First-principles data

With rev-vdW-DF2, we obtain for the loss of one F atom from adsorbed Ti(NH$_3$)F$_3$ to the N/Ti-terminated TiN(100) surface, leaving Ti(NH$_3$)F$_2$* and F* a TS Ti···F distance (bond cleavage) of 3.06 angstrom, an absolute value of the transition-state imaginary frequency, frozen slab of 48 cm^-1, a q$_{ads}$(TS), net Bader charge of -0.36 e and a ZPVE correction to the forward barrier height of 0.00 eV.